- barium gold americium selenide BaAuAmSe3 in Cmcm, no. 63: HSE06 calculated band gap 0.53 eV
- intermetallic Y2PdGa7 in P4mm, no. 99: r²SCAN volume 18.8 Å³/atom